We ran HSE06-D3//r2SCAN+rVV10 on W(NtBu)2(NMe2)2 adsorbed on bare α-quartz SiO2(0001), closed by siloxane bridges (coverage 0.70 per nm², intact) (remark: not checked against measurements) and found that its E_ads (negative for stable adsorption) is -0.93 eV.